DFT results

Zn4Al3 (C2/m, no. 12) by r²SCAN => zinc 3d occupation number per atom 10, Zn 3d-band center vs. E_F (occupied states) -7.96 eV, aluminum 3p occupation number per atom 2.7, Al 3p-band center vs. E_F (occupied states) -4.22 eV
RbBeVO4 (Pna21, no. 33) by r²SCAN => electron effective mass along the c axis 4.3 m0, electron effective mass along a 5.0 m0, effective mass of electrons along the crystallographic b axis 5.2 m0